r2SCAN+rVV10 predicts that the reaction AlCl3 → AlCl2* + Cl* at a full inhibitor layer of (dimethylamino)trimethylsilane (bound by SiMe3(NMe2) → SiC5H14N* + ½ H2; 2.0 per nm²) on bare Mo(110) surface (1.54 nm² cell) (remark: the inhibitors move aside, over an unknown barrier) has a Bader charge of the reacting Al atom at the transition state of 1.59 e and a Bader charge of the reacting Cl atom at the transition state of -0.77 e.
r2SCAN+rVV10 predicts that the reaction O-H* + AlH3(NMe3) → O-AlH2(NMe3)* + H2 (AlH3(NMe3) = trihydrido(trimethylamine)aluminium) at a full inhibitor layer of (dimethylamino)trimethylsilane (bound by SiMe3(NMe2) + H* → SiC3H9* + C2H7N; 2.8 per nm²), less one molecule per cell, on amorphous SiO2 with 4.1 OH per nm² (1.45 nm² cell) (remark: one patch of a glass that a learned potential made; the slab has a lower form) has a Bader charge of the reacting Al atom at the transition state of 2.42 e.